Calculated properties

compound, space group, case, functional, remark, result
Ca3PbS4, "C2/m, No. 12", S-site P, "r²SCAN, against HSE06's band edges", -, dopant acceptor ionization energy EA − EV 0.63 eV
Mg2PdO4, "P4122, No. 91", Mg-site Li, "r²SCAN+rVV10, against HSE06's band edges", -, "dopant acceptor ionization energy EA − EV 0.71 eV; ionization energy of the deepest defect level, measured from the nearer band edge 0.71 eV"
PaOI3, "C2/m, No. 12", Pa-site Zr, "r²SCAN+rVV10, against HSE06's band edges", -, "dopant acceptor ionization energy EA − EV 0.60 eV; ionization energy of the deepest defect level, measured from the nearer band edge 0.60 eV"
LiCuI2, I-42d, Te on I's site, "r²SCAN, against HSE06's band edges", -, "dopant acceptor ionization energy EA − EV 1.38 eV; ionization energy of the deepest defect level, measured from the nearer band edge 1.38 eV"
WSi2N4, "R3m, No. 160", N-site C, a hydrogen-like model (on r²SCAN+rVV10's band mass), a hydrogen-like estimate, "dopant acceptor ionization energy EA − EV 0.23 eV; ionization energy of the deepest defect level, measured from the nearer band edge 0.23 eV"
Tl3CdICl4, C2/m, S on Cl's site, "r²SCAN+rVV10, against HSE06's band edges", -, "dopant acceptor ionization energy EA − EV 0.59 eV; ionization energy of the deepest defect level, measured from the nearer band edge 0.59 eV"
AgCu3Al4O8, R-3m, N on O's site, "r²SCAN, against HSE06's band edges", -, "dopant acceptor ionization energy EA − EV 0.68 eV; ionization energy of the deepest defect level, measured from the nearer band edge 0.68 eV"
Ac3AlSe6, "Cmc21, No. 36", Se-site As, "r²SCAN, against HSE06's band edges", -, "dopant acceptor ionization energy EA − EV 0.84 eV; ionization energy of the deepest defect level, measured from the nearer band edge 0.84 eV"